Calculated properties

- Ag7Cu3 [C2/m, no. 12]: r2SCAN lattice constant a 9.589 Å, length of lattice vector b 2.883 Å, unit-cell edge length c 11.36 Å, D_calc 10.09 g/cm3, mean nearest-neighbor separation 2.681 Å, β angle of the conventional unit cell 97.55 degrees
- Hf2MnSe3S3 [Cm, no. 8]: rVV10 D_calc 5.984 g/cm3, mean nearest-neighbor separation 2.517 Å, lattice constant a 13.60 Å, length of lattice vector b 3.657 Å, unit-cell edge length c 8.652 Å, β angle of the conventional unit cell 106.0 degrees
- xenon [Fm-3m, no. 225], starting from cubic close packing: PBEsol+D3 atomic volume 53.5 Å³ per atom
- In5GaAl2Sb8 [Cm, no. 8]: TPSS (remark: doubtful: it includes the strain energy of another functional's geometry) ΔH_f 0.02 eV per atom